First-principles data

Q: What does HSE06 give for AlB2GaP4 in Pm, #6 ((100) in-plane biaxial strain of -2.4%)?
A: The volume is 15.3 Å³/atom.